[WC] CoFe2Ge (space group F-43m), (110) biaxial strain, ε = +2%: DOS near E_F (about ±0.2 eV) = 0.486 states/eV per atom, average v_F = 3.735 10⁵ m/s, spin polarization ratio near the Fermi energy = 27.51 %, largest atomic spin magnetic moment = 2.646 Bohr magnetons
[GGA-PBEsol] MoPt2W (space group P4/mmm) (remark: without LO-TO splitting): highest optical phonon frequency at Γ = 223 cm⁻¹
[r²SCAN+rVV10] Mo3Se5Te3V (space group P3m1): DOS near E_F (about ±0.4 eV) = 0.510 states/eV per atom, spin polarization ratio near the Fermi energy = 20.01 %, largest atomic spin magnetic moment = 1.429 Bohr magnetons
[DD-PBE0] C4H12Si (space group Pnma), at 8 GPa: computed electronic band gap = 9.45 eV